Simulation summary

chalcopyrite AgInS₂ (#122), under biaxial strain of +2.25% in the (001) plane / r2SCAN / strain energy: 3.068 meV atom⁻¹ / average in-plane normal stress (+ tensile, − compressive): 0.889 GPa
BTe (#42), under +3.38% shear between [010] and [100] / rev-vdW-DF2 / strain energy: 1.232 meV atom⁻¹ / shear component of the stress tensor: 0.554 GPa
Al₄Ge₂NiY₂ (#139), biaxially strained by -3.6% in the (110) plane, cell otherwise fixed / r2SCAN / strain energy: 41.88 meV atom⁻¹ / average in-plane normal stress (+ tensile, − compressive): -11.07 GPa
Bi₂ITe (#166), biaxially strained by -2.4% in the (0001) plane, cell otherwise fixed / r²SCAN+D3(BJ) / strain energy: 10.15 meV atom⁻¹ / average in-plane normal stress (+ tensile, − compressive): -1.841 GPa
CoNi5 (C2/m), +2% biaxial strain in the (001) plane, other dimensions held / MEAM (force field) / strain energy: 12.02 meV atom⁻¹ / average in-plane normal stress (+ tensile, − compressive): 8.271 GPa
BC₂V₆ (#148), under biaxial strain of +1% in the (0001) plane / SevenNet-0 (machine-learned potential) / strain energy: 1.496 meV atom⁻¹ / average in-plane normal stress (+ tensile, − compressive): 2.151 GPa
RhSn₂ (#64), uniaxial strain ∥ [100]: -2% / r2SCAN / strain energy: 3.706 meV atom⁻¹ / longitudinal stress in uniaxial tension (+) or compression (−): -2.860 GPa
InN (#136), under biaxial strain of -1.5% in the (001) plane / AM05 / strain energy: 3.991 meV atom⁻¹ / average in-plane normal stress (+ tensile, − compressive): -2.429 GPa